Computed values

When diffusion of the pair of substitutional As and a vacancy on Si sites along the Σ5 (310)[001] symmetric tilt grain boundary in fluorite CoSi2 is calculated with GGA-PBEsol (remark: not checked against measurements), the ΔE_seg (reference: same defect in bulk CoSi2, negative = segregation favored) is -1.63 eV.